Simulation summary

With rVV10, we obtain for Pb2V2Te5 (P-3m1, trigonal) a mean density of states in a window of roughly ±0.2 eV centred on EF of 0.761 states/eV per atom, a degree of spin polarisation around EF of 91.33 % and a maximum atom-resolved spin moment of 2.084 μ_B.
Calculations on Hf2Ta3WC6 (Cm) (+1% biaxial strain in the (001) plane) with PBEsol yield a mean density of states in a window of roughly ±0.4 eV centred on EF of 0.314 states/eV per atom.
Calculations on TiSSe (P-3m1, trigonal) (in the unit cell of HfSSe) with r²SCAN+D3(BJ) yield a bulk modulus K of 16 GPa.
Calculations on AuInO2 (P4mm, tetragonal) with PBE+D3(BJ) yield a calculated Eg of 0.00 eV.
With PBE0@PBE, we obtain for InGa3Se2S2 (P3m1, trigonal) (uniaxial [1-100] strain of +3%) a calculated Eg of 2.10 eV.
With PBEsol, we obtain for rocksalt AlSb (Fm-3m, cubic) (remark: doubtful) an energy relative to the I-4m2 phase of -29.57 meV atom⁻¹.
With MACE-MPA-0 (machine-learned potential), we obtain for TlGaSeTe (C2, monoclinic) a cell volume per atom of 32.1 A^3/atom.
With PBEsol, we obtain for Ti3Co3Si2Ge (P-6) (+1% biaxial strain in the (0001) plane) a cell volume per atom of 12.9 A^3/atom.
Calculations on Cu (Fm-3m, cubic) with PBE yield a mean density of states in a window of roughly ±0.2 eV centred on EF of 0.306 states/eV per atom and a mean magnitude of the group velocity on the Fermi surface of 10.79 10⁵ m/s.
Calculations on Ta3SnS6 (P63/mcm, hexagonal) with WC yield a mean density of states in a window of roughly ±0.4 eV centred on EF of 0.258 states/eV per atom.
Calculations on FeTaO4 (P2/c, monoclinic) with LDA yield a calculated Eg of 0.00 eV.
With PBEsol, we obtain for ZrTaTi2Si4 (Pmmm, orthorhombic) a lattice parameter a of 3.647 angstrom, a unit cell dimension b of 4.429 angstrom, a c lattice constant of 7.592 angstrom, a crystallographic density Dx of 6.504 g cm⁻³ and an avg. NN distance rNN of 2.615 angstrom.
Calculations on Ga3Al3P5As (P3m1, trigonal) (-0.5% (0001) biaxial strain) with PBEsol yield a cell volume per atom of 20.5 A^3/atom.
With MACE-MPA-0+D3(BJ) (machine-learned potential), we obtain for In3GaSe4 (P3m1, trigonal) a cell volume per atom of 28.9 A^3/atom.
Calculations on MnCoO2 (I41/amd, tetragonal) with AM05 yield a mean density of states in a window of roughly ±0.2 eV centred on EF of 1.132 states/eV per atom, a degree of spin polarisation around EF of -44.22 % and a maximum atom-resolved spin moment of 3.982 μ_B.
Calculations on anatase TiO2 (uniaxial [001] strain of -1.5%) with GW (G0W0@PBEsol) yield a calculated Eg of 3.54 eV. As measured, unstrained TiO2 (anatase, I41/amd) has a band gap of 3.3 eV (approximate value).
With rigid-ion Morse (force field), we obtain for SnGeO4 (C2/m, monoclinic) a cell volume per atom of 21.8 A^3/atom.
With PBEsol, we obtain for SnGe2SiO8 (C2) a hole effective mass (harmonic mean over directions) of 3.210 m0, a shear modulus (VRH average) of 19.17 GPa, an aggregate Young's modulus Y (VRH) of 39.58 GPa, a Poisson's ratio (Voigt–Reuss–Hill average) of 0.032 and a longitudinal sound velocity vl (polycrystalline) of 3.230 km s⁻¹.
Calculations on PbHg4S5 (Imm2) (+1% biaxial strain in the (100) plane) with PBE yield a hole effective mass (harmonic mean over directions) of 1.600 m0, a strain energy per atom of 1.167 meV atom⁻¹ and an average in-plane stress (tensile positive) of 0.656 GPa.
Calculations on Ga3AsSb2 (Imm2) with PBE yield a softest optical mode frequency at q = 0 (negative if unstable) of 55.01 cm^-1.
With MACE-MPA-0 (machine-learned potential), we obtain for BaAl2TiO6 (P21/m, monoclinic) a cell volume per atom of 14.1 A^3/atom.
With LDA, we obtain for MnFeNi6 (P4/mmm, tetragonal) (+0.5% (100) biaxial strain) a magnetic moment of 1.23 Bohr magnetons per atom.
With PW91, we obtain for Ga5AlAs6 (P3m1) (+2.4% biaxial strain in the (0001) plane, other dimensions held) (remark: doubtful: the gap is so narrow that the bands may be inverted) a hole effective mass (harmonic mean over directions) of 0.052 m0.
With LDA, we obtain for Co3NiSi8 (Cmmm, orthorhombic) a mean density of states in a window of roughly ±0.4 eV centred on EF of 0.265 states/eV per atom.